{"compound": "tetragonal Cs4RbCuO2Te", "space_group": "P4/mmm, No. 123", "system": "+1.12% shear, axes [110] and [001]", "method": "PBEsol+U", "energy relative to the unstrained cell [meV/atom]": 0.061, "shear stress [GPa]": 0.051}
{"compound": "rhombohedral LiScSn2O6", "space_group": "R3, No. 146", "system": "uniaxially strained by +1.2% along [0001]", "method": "r²SCAN+rVV10", "energy relative to the unstrained cell [meV/atom]": 0.998, "uniaxial stress, positive in tension [GPa]": 2.351}
{"compound": "orthorhombic B3As2Sb", "space_group": "Imm2, No. 44", "system": "uniaxially strained by -1.5% along [010]", "method": "DFT-PBEsol", "energy relative to the unstrained cell [meV/atom]": 2.972, "uniaxial stress, positive in tension [GPa]": -4.234}
{"compound": "monoclinic Mo3S3Se2Te", "space_group": "Cm, No. 8", "system": "+1.5% (001) biaxial strain, out-of-plane dimension fixed", "method": "MACE-MPA-0+D3(BJ) (machine-learned potential)", "energy relative to the unstrained cell [meV/atom]": 6.488, "mean in-plane stress, positive in tension [GPa]": 3.324}
{"compound": "zinc-blende BP", "space_group": "F-43m", "system": "+3% shear strain between [110] and [001]", "method": "DFT-r2SCAN", "energy relative to the unstrained cell [meV/atom]": 6.470, "shear stress [GPa]": 5.920}
{"compound": "tetragonal Cu2AlBSe4", "space_group": "I-4, No. 82", "system": "uniaxially strained by -3% along [001]", "method": "DFT-PBEsol", "energy relative to the unstrained cell [meV/atom]": 3.551, "uniaxial stress, positive in tension [GPa]": -1.937}
{"compound": "trigonal AlBN2", "space_group": "P3m1, No. 156", "system": "biaxial ε_∥ = -1%, (0001) plane", "method": "DFT (LDA)", "energy relative to the unstrained cell [meV/atom]": 3.013, "mean in-plane stress, positive in tension [GPa]": -6.170}
{"compound": "rhombohedral RbCd4P2As", "space_group": "R-3m, No. 166", "system": "biaxial ε_∥ = +0.5%, (0001) plane", "method": "BEEF-vdW", "energy relative to the unstrained cell [meV/atom]": 0.213, "mean in-plane stress, positive in tension [GPa]": 0.436}
{"compound": "trigonal HfTi2S6", "space_group": "P-31m, No. 162", "system": "-1.5% (0001) biaxial strain, out-of-plane dimension fixed", "method": "rVV10", "energy relative to the unstrained cell [meV/atom]": 5.139, "mean in-plane stress, positive in tension [GPa]": -2.741}
{"compound": "Al2TeSe4", "space_group": "I4/m", "system": "-1% uniaxial strain along [110]", "method": "DFT-PBEsol", "energy relative to the unstrained cell [meV/atom]": 0.309, "uniaxial stress, positive in tension [GPa]": -0.401}
{"compound": "Cd5Hg3S8", "space_group": "P3m1", "system": "-3% biaxial strain in the (0001) plane, other dimensions held", "method": "DFT-r2SCAN", "energy relative to the unstrained cell [meV/atom]": 20.33, "mean in-plane stress, positive in tension [GPa]": -4.485}
{"compound": "monoclinic Rb2AuCuSe2", "space_group": "C2/m, No. 12", "system": "uniaxially strained by +1% along [100]", "method": "DFT-r2SCAN", "energy relative to the unstrained cell [meV/atom]": 0.299, "uniaxial stress, positive in tension [GPa]": 0.278}
{"compound": "tetragonal Li2O", "space_group": "P4_2/mnm, No. 136", "system": "uniaxially strained by -1.5% along [100]", "method": "PET-MAD-S 1.6 (machine-learned potential)", "energy relative to the unstrained cell [meV/atom]": 0.264, "uniaxial stress, positive in tension [GPa]": -0.418}
{"compound": "NiAs-type IrSb", "system": "uniaxially strained by +3.6% along [1-100]", "method": "MACE-MPA-0 (machine-learned potential)", "energy relative to the unstrained cell [meV/atom]": 12.56, "uniaxial stress, positive in tension [GPa]": 5.628}
{"compound": "AgGaTe2", "space_group": "I-42d", "system": "+1.5% biaxial strain in the (110) plane", "method": "DFT-r2SCAN", "energy relative to the unstrained cell [meV/atom]": 3.332, "mean in-plane stress, positive in tension [GPa]": 1.148}
{"compound": "chalcopyrite CuGaSe2", "space_group": "I-42d, No. 122", "system": "biaxial ε_∥ = +1.5%, (110) plane", "method": "PET-OMat-S+D3(BJ) (machine-learned potential)", "energy relative to the unstrained cell [meV/atom]": 3.752, "mean in-plane stress, positive in tension [GPa]": 1.820}
{"compound": "ε-InSe", "space_group": "P-6m2, No. 187", "system": "uniaxially strained by +0.8% along [0001]", "method": "r²SCAN+D3(BJ)", "energy relative to the unstrained cell [meV/atom]": 0.155, "uniaxial stress, positive in tension [GPa]": 0.208}
{"compound": "rhombohedral SrAg6F8", "space_group": "R-3, No. 148", "system": "uniaxially strained by -1.5% along [1-100]", "method": "PET-MAD-S 1.6 (machine-learned potential)", "energy relative to the unstrained cell [meV/atom]": 0.247, "uniaxial stress, positive in tension [GPa]": -0.224}
{"compound": "Ga4PAs2Sb", "space_group": "I-4", "system": "-3% uniaxial strain along [110]", "method": "SevenNet-0 (machine-learned potential)", "energy relative to the unstrained cell [meV/atom]": 4.349, "uniaxial stress, positive in tension [GPa]": -1.912}
{"compound": "rhombohedral Sn2Ge2STe3", "space_group": "R3m, No. 160", "system": "biaxial ε_∥ = -1.5%, (0001) plane", "method": "DFT-r2SCAN", "energy relative to the unstrained cell [meV/atom]": 3.087, "mean in-plane stress, positive in tension [GPa]": -1.134}
{"compound": "wurtzite CdSe", "space_group": "P63mc", "system": "-1.5% biaxial strain in the (0001) plane", "method": "Stillinger-Weber (force field)", "energy relative to the unstrained cell [meV/atom]": 4.552, "mean in-plane stress, positive in tension [GPa]": -1.786}
{"compound": "wurtzite GaN", "system": "+3% shear, axes [0001] and [1-100]", "method": "Tersoff (force field)", "energy relative to the unstrained cell [meV/atom]": 2.624, "shear stress [GPa]": 2.472}
{"compound": "monoclinic CdSnGeZnO4", "space_group": "Pm, No. 6", "system": "+3% shear, axes [010] and [001]", "method": "DFT-PBEsol", "energy relative to the unstrained cell [meV/atom]": 1.058, "shear stress [GPa]": 0.802}
{"compound": "trigonal Ge5Si2C", "space_group": "P3m1, No. 156", "system": "uniaxially strained by +1.5% along [11-20]", "method": "HISS", "energy relative to the unstrained cell [meV/atom]": 2.145, "uniaxial stress, positive in tension [GPa]": 2.433}